Simulation summary

tetragonal GeSe2 (germanium(IV) selenide) (No. 122) | PBEsol | enthalpy of formation: -0.23 eV/atom; vs lab value: GeSe2 (phase not stated): formation enthalpy = -93.2 kJ/mol (single crystal, 298.15 K, mean of two discrepant calorimetric methods, uncertainty 12 kJ/mol, fluorine combustion)
orthorhombic ZrNbMo2Si2 (No. 31) | PBEsol | enthalpy of formation: -0.66 eV/atom
monoclinic InAl2NAsP (No. 7), 2 + 2 superlattice | r2SCAN | enthalpy of formation: -0.53 eV/atom
rhombohedral LaPrCu2O6 (No. 148), 2 + 2 superlattice | PBEsol | enthalpy of formation: -2.12 eV/atom
monoclinic La2Ir2AlGa2 (No. 8) | PBEsol | enthalpy of formation: -0.73 eV/atom
Sr2Ag4ZnGe3 (P-4m2) | vdW-DF3-opt1 (remark: doubtful: it includes the strain energy of another functional's geometry) | enthalpy of formation: -0.31 eV/atom
rhombohedral Ca4CdPb2 (No. 166) | MACE-MPA-0 (machine-learned potential) | enthalpy of formation: -0.49 eV/atom
tetragonal Cu2Ni2InSb (No. 115), 2 + 2 superlattice | r2SCAN | enthalpy of formation: 0.07 eV/atom
TaNbFe4Pt2 (P4/mmm), 1 + 1 superlattice | vdW-DF (remark: doubtful: it includes the strain energy of another functional's geometry) | enthalpy of formation: -0.22 eV/atom
hexagonal BaCaHg2Ge2 (No. 187), 2 + 2 superlattice | LDA (remark: doubtful: it includes the strain energy of another functional's geometry) | enthalpy of formation: -0.69 eV/atom
rhombohedral Ti3Ag3Pt2 (No. 166), 2 + 2 superlattice | PET-MAD-S 1.6 (machine-learned potential) | enthalpy of formation: -0.33 eV/atom
trigonal La2CoNi (No. 164), 1 + 1 superlattice | HSE06 (remark: doubtful: it includes the strain energy of another functional's geometry) | enthalpy of formation: -0.03 eV/atom
WPt2 (Immm) | revTPSS (remark: doubtful: it includes the strain energy of another functional's geometry) | enthalpy of formation: -0.35 eV/atom
orthorhombic HfSnPb (No. 38), 1 + 1 superlattice | r2SCAN | enthalpy of formation: -0.04 eV/atom
ZrCrV4C2 (C2/m), 2 + 2 superlattice | TM (remark: doubtful: it includes the strain energy of another functional's geometry) | enthalpy of formation: -0.28 eV/atom
Mn2Rh2Co2AlGa (P-4m2), 1 + 1 superlattice | SOGGA | enthalpy of formation: -0.41 eV/atom